First-principles data

r2SCAN+U gives layered perovskite Li2La2Ti3O10 a density of 5.04 g/cm³ and an energy above competing phases of 15 meV/atom.

r2SCAN+rVV10 gives C1 Cl2 N1 Sc3 (R3m, no. 160) a density of 3.45 g/cm³ and a cohesive energy of 5.90 eV/atom.

r2SCAN+rVV10 predicts that Ca1 F3 Li1 (Pnma, no. 62) has a density of 3.24 g/cm³, an energy above competing phases of 28 meV/atom and a cohesive energy of 5.13 eV/atom.

GGA-PBE predicts that Ba1 O3 Pd1 (P63/mmc, no. 194) has a density of 6.35 g/cm³, an energy above competing phases of -67 meV/atom and a cohesive energy of 4.44 eV/atom.

r2SCAN+U predicts that LiV2O5 (P21/m) has a density of 2.96 g/cm³ and an energy above competing phases of 72 meV/atom.

r²SCAN predicts that VMn2Sb3 (P63/mmc) has a density of 6.80 g/cm³, a cohesive energy of 3.36 eV/atom and a states at Fermi level of 0.45 per eV per atom.

r²SCAN predicts that As1 Cs2 Li1 O4 (Cmc21, no. 36) has a density of 4.55 g/cm³, an energy above competing phases of -10 meV/atom and a cohesive energy of 4.09 eV/atom.

r2SCAN+U+rVV10 predicts that Cu1 F6 V1 (P21/c, no. 14) has a density of 4.05 g/cm³ and an energy above competing phases of 57 meV/atom.

GGA-PBEsol predicts that Cs2WO3Te (C2/m) has a density of 5.02 g/cm³.

GGA-PBE gives LiPd2Sn (Fm-3m) a density of 8.78 g/cm³, an energy above competing phases of -103 meV/atom, a cohesive energy of 3.70 eV/atom and a states at Fermi level of 0.41 per eV per atom.

r²SCAN gives O6 Sc1 Ti3 (R3, no. 146) a density of 4.38 g/cm³, an energy above competing phases of 47 meV/atom, a cohesive energy of 6.80 eV/atom and a states at Fermi level of 0.23 per eV per atom.

GGA-PBE predicts that B1 Fe1 W1 (P-62m, no. 189) has a density of 13.21 g/cm³, an energy above competing phases of 17 meV/atom, a cohesive energy of 6.88 eV/atom and a states at Fermi level of 0.44 per eV per atom.

r2SCAN+rVV10 gives Y8Ge3I8 (P-1) a density of 5.11 g/cm³, a cohesive energy of 4.44 eV/atom and a states at Fermi level of 0.404 per eV per atom.

r²SCAN gives Si1 Tc2 Zr1 (Pnma, no. 62) (non-spin-polarized) a density of 8.35 g/cm³, a cohesive energy of 6.31 eV/atom and a states at Fermi level of 0.42 per eV per atom.

r²SCAN predicts that Bi1 Nb1 (P4/nmm, no. 129) has a density of 9.98 g/cm³, a cohesive energy of 4.40 eV/atom and a states at Fermi level of 0.53 per eV per atom.

r²SCAN predicts that Ba2 Pb1 Rh3 (P63/mmc, no. 194) has a density of 9.64 g/cm³, a cohesive energy of 4.10 eV/atom and a states at Fermi level of 0.75 per eV per atom.

GGA-PBE gives B6 Ce1 Ta2 (Immm, no. 71) (non-spin-polarized) a density of 9.41 g/cm³, a cohesive energy of 7.05 eV/atom and a states at Fermi level of 0.64 per eV per atom.

r2SCAN+U gives Sr2CrGeO6 (P4/mmm) a density of 5.93 g/cm³ and an energy above competing phases of 67 meV/atom.

GGA-PBE predicts that B1 Lu3 O6 (C2/m, no. 12) has a density of 7.85 g/cm³, an energy above competing phases of 106 meV/atom and a cohesive energy of 6.93 eV/atom.

r²SCAN predicts that CaWO4 (Cmcm) has a density of 4.79 g/cm³, an energy above competing phases of 77 meV/atom and a cohesive energy of 6.37 eV/atom. When CaWO4 (scheelite, I41/a) is measured, the density is 6.1 g/cm³ (specific gravity).

r²SCAN predicts that Cr2 Pd1 Te4 (Fd-3m, no. 227) has a density of 6.65 g/cm³, an energy above competing phases of 47 meV/atom, a cohesive energy of 3.27 eV/atom and a states at Fermi level of 0.47 per eV per atom.

r2SCAN+rVV10 gives Ge1 Hf1 Te4 (Cmc21, no. 36) a density of 7.10 g/cm³, an energy above competing phases of -20 meV/atom and a cohesive energy of 3.99 eV/atom. Measurements on it find a density of 7.35 g/cm³ (orthorhombic, 113 K, X-ray density).

GGA-PBE predicts that RbFeO2 (Pnma) has a density of 4.07 g/cm³, an energy above competing phases of -129 meV/atom and a cohesive energy of 4.49 eV/atom.

r²SCAN predicts that KLaZr2S6 (C2/m) has a density of 3.02 g/cm³, an energy above competing phases of 27 meV/atom and a cohesive energy of 5.34 eV/atom.